Task: estimate the r2SCAN meta-GGA result for La4RuSn3 [Pmm2].
Answer: Drude plasma energy ħΩ_p 2.07 eV, rms band velocity at the Fermi level 3.00 ×10⁵ m/s, ρ0λ product 36.7 ×10⁻¹⁶ Ω m², minimum plasma frequency 1.56 eV, ħω_p (max) 2.50 eV and resistivity × MFP along the best axis 28.4 ×10⁻¹⁶ Ω m²

Q: What does r2SCAN meta-GGA give for LaCaSr₂O₄ [P2/m, monoclinic]?
A: The Drude plasma energy ħΩ_p is 3.77 eV, the rms band velocity at the Fermi level is 6.43 ×10⁵ m/s, the ρ0λ product is 22.4 ×10⁻¹⁶ Ω m², the minimum plasma frequency is 3.52 eV, the ħω_p (max) is 3.95 eV and the resistivity × MFP along the best axis is 20.8 ×10⁻¹⁶ Ω m².

Task: estimate the r2SCAN meta-GGA result for Zn₂AgZr [Cmcm, orthorhombic].
Answer: Drude plasma energy ħΩ_p 3.81 eV, rms band velocity at the Fermi level 3.91 ×10⁵ m/s, ρ0λ product 15.0 ×10⁻¹⁶ Ω m², minimum plasma frequency 3.51 eV, ħω_p (max) 4.01 eV and resistivity × MFP along the best axis 14.5 ×10⁻¹⁶ Ω m²

Q: What does r2SCAN meta-GGA give for Ir₃Ru₂Ni [C2/m, monoclinic]?
A: The Drude plasma energy ħΩ_p is 6.03 eV, the rms band velocity at the Fermi level is 4.62 ×10⁵ m/s, the ρ0λ product is 6.85 ×10⁻¹⁶ Ω m², the minimum plasma frequency is 5.59 eV, the ħω_p (max) is 6.63 eV and the resistivity × MFP along the best axis is 5.70 ×10⁻¹⁶ Ω m².

Q: What does r2SCAN meta-GGA give for Al₂Ga₈In [C2/m, monoclinic]?
A: The Drude plasma energy ħΩ_p is 6.59 eV, the rms band velocity at the Fermi level is 10.1 ×10⁵ m/s, the ρ0λ product is 12.1 ×10⁻¹⁶ Ω m², the minimum plasma frequency is 6.42 eV, the ħω_p (max) is 6.90 eV and the resistivity × MFP along the best axis is 11.2 ×10⁻¹⁶ Ω m².

Q: What does r2SCAN+rVV10 give for InMgAg₂Te₄ [I-4, tetragonal]?
A: The Drude plasma energy ħΩ_p is 2.46 eV, the rms band velocity at the Fermi level is 3.62 ×10⁵ m/s, the ρ0λ product is 30.9 ×10⁻¹⁶ Ω m², the minimum plasma frequency is 2.44 eV, the ħω_p (max) is 2.48 eV and the resistivity × MFP along the best axis is 30.5 ×10⁻¹⁶ Ω m².

Q: What does r2SCAN meta-GGA give for Al₄Y₃La [P4/mmm, tetragonal]?
A: The Drude plasma energy ħΩ_p is 3.45 eV, the rms band velocity at the Fermi level is 5.69 ×10⁵ m/s, the ρ0λ product is 25.8 ×10⁻¹⁶ Ω m², the minimum plasma frequency is 3.40 eV, the ħω_p (max) is 3.47 eV and the resistivity × MFP along the best axis is 25.6 ×10⁻¹⁶ Ω m².

Task: estimate the r2SCAN meta-GGA result for RhNb₆Ta [Amm2, orthorhombic].
Answer: Drude plasma energy ħΩ_p 6.36 eV, rms band velocity at the Fermi level 6.35 ×10⁵ m/s, ρ0λ product 8.22 ×10⁻¹⁶ Ω m², minimum plasma frequency 6.14 eV, ħω_p (max) 6.48 eV and resistivity × MFP along the best axis 7.94 ×10⁻¹⁶ Ω m²

Task: estimate the r2SCAN meta-GGA result for SnTa₂Zr [Cmcm, orthorhombic].
Answer: Drude plasma energy ħΩ_p 3.91 eV, rms band velocity at the Fermi level 4.60 ×10⁵ m/s, ρ0λ product 15.7 ×10⁻¹⁶ Ω m², minimum plasma frequency 2.31 eV, ħω_p (max) 4.86 eV and resistivity × MFP along the best axis 10.2 ×10⁻¹⁶ Ω m²

Task: estimate the r2SCAN meta-GGA result for Ni₂Fe [C2/m, monoclinic].
Answer: Drude plasma energy ħΩ_p 6.38 eV, rms band velocity at the Fermi level 4.57 ×10⁵ m/s, ρ0λ product 7.52 ×10⁻¹⁶ Ω m², minimum plasma frequency 5.86 eV, ħω_p (max) 7.24 eV and resistivity × MFP along the best axis 4.69 ×10⁻¹⁶ Ω m²

Task: estimate the r2SCAN meta-GGA result for Cd₃Ce [Fm-3m, cubic].
Answer: Drude plasma energy ħΩ_p 4.43 eV, rms band velocity at the Fermi level 6.30 ×10⁵ m/s and ρ0λ product 16.2 ×10⁻¹⁶ Ω m²

Task: estimate the r2SCAN meta-GGA result for V4AlC2S [P-6m2].
Answer: Drude plasma energy ħΩ_p 3.81 eV, rms band velocity at the Fermi level 3.03 ×10⁵ m/s, ρ0λ product 11.7 ×10⁻¹⁶ Ω m², minimum plasma frequency 1.98 eV, ħω_p (max) 4.46 eV and resistivity × MFP along the best axis 8.61 ×10⁻¹⁶ Ω m²

Q: What does r2SCAN meta-GGA give for La2Au3Ga4Ge [P-4m2]?
A: The Drude plasma energy ħΩ_p is 4.29 eV, the rms band velocity at the Fermi level is 6.38 ×10⁵ m/s, the ρ0λ product is 18.0 ×10⁻¹⁶ Ω m², the minimum plasma frequency is 2.91 eV, the ħω_p (max) is 4.84 eV and the resistivity × MFP along the best axis is 14.6 ×10⁻¹⁶ Ω m².

Task: estimate the r2SCAN meta-GGA result for MnZr₆Ge₂ [P-62m, hexagonal].
Answer: Drude plasma energy ħΩ_p 2.52 eV, rms band velocity at the Fermi level 2.32 ×10⁵ m/s, ρ0λ product 19.4 ×10⁻¹⁶ Ω m², minimum plasma frequency 1.91 eV, ħω_p (max) 3.44 eV and resistivity × MFP along the best axis 10.8 ×10⁻¹⁶ Ω m²

Task: estimate the r2SCAN meta-GGA result for GaCrNb [Amm2, orthorhombic].
Answer: Drude plasma energy ħΩ_p 1.28 eV, rms band velocity at the Fermi level 1.17 ×10⁵ m/s, ρ0λ product 38.6 ×10⁻¹⁶ Ω m², minimum plasma frequency 1.26 eV, ħω_p (max) 1.30 eV and resistivity × MFP along the best axis 36.6 ×10⁻¹⁶ Ω m²

Q: What does r2SCAN+rVV10 give for TiAg₃Se₄ [P-43m, cubic]?
A: The Drude plasma energy ħΩ_p is 2.04 eV, the rms band velocity at the Fermi level is 2.81 ×10⁵ m/s and the ρ0λ product is 34.1 ×10⁻¹⁶ Ω m².